Computed values

Task: estimate the HSE06 with spin–orbit coupling result for holes in Ag2MgSiS4 [I-42m].
Answer: Seebeck coefficient at 600 K and a carrier concentration of 1e+18 cm⁻³ 709 μV K⁻¹, Seebeck coefficient at 600 K and a carrier concentration of 1e+19 cm⁻³ 511 μV K⁻¹, Seebeck coefficient at 600 K and a carrier concentration of 1e+20 cm⁻³ 316 μV K⁻¹ and Seebeck coefficient at 600 K and a carrier concentration of 1e+21 cm⁻³ 147 μV K⁻¹

Task: estimate the r2SCAN with spin–orbit coupling result for electrons in the conduction band of AlGaP2S8 [No. 16].
Answer: Seebeck coefficient at 600 K and a carrier concentration of 1e+18 cm⁻³ -764 μV K⁻¹, Seebeck coefficient at 600 K and a carrier concentration of 1e+19 cm⁻³ -566 μV K⁻¹, Seebeck coefficient at 600 K and a carrier concentration of 1e+20 cm⁻³ -368 μV K⁻¹ and Seebeck coefficient at 600 K and a carrier concentration of 1e+21 cm⁻³ -173 μV K⁻¹

Task: estimate the r2SCAN with spin–orbit coupling result for holes in SrGeV2O8 [C2/c].
Answer: Seebeck coefficient at 600 K and a carrier concentration of 1e+18 cm⁻³ 770 μV K⁻¹, Seebeck coefficient at 600 K and a carrier concentration of 1e+19 cm⁻³ 572 μV K⁻¹, Seebeck coefficient at 600 K and a carrier concentration of 1e+20 cm⁻³ 373 μV K⁻¹ and Seebeck coefficient at 600 K and a carrier concentration of 1e+21 cm⁻³ 176 μV K⁻¹

Task: estimate the r2SCAN with spin–orbit coupling result for electrons in tetragonal TlSe [I4/mcm] (remark: The undoped crystal's own electrons and holes change the coefficient by 10 μV/K or more up to 10¹⁸ per cm³ at 300 K, up to 10¹⁹ at 600 K and up to 10²⁰ at 900 K, and the second set's often at heavier doping and lower temperature too. Those values hang on the gap, and on giving electrons and holes the same relaxation time. r2SCAN usually makes a gap too narrow. HSE06 gives these bands a gap of 0.44 eV).
Answer: Seebeck coefficient at 600 K and a carrier concentration of 1e+18 cm⁻³ -127 μV K⁻¹, Seebeck coefficient at 600 K and a carrier concentration of 1e+19 cm⁻³ -206 μV K⁻¹, Seebeck coefficient at 600 K and a carrier concentration of 1e+20 cm⁻³ -153 μV K⁻¹ and Seebeck coefficient at 600 K and a carrier concentration of 1e+21 cm⁻³ -68 μV K⁻¹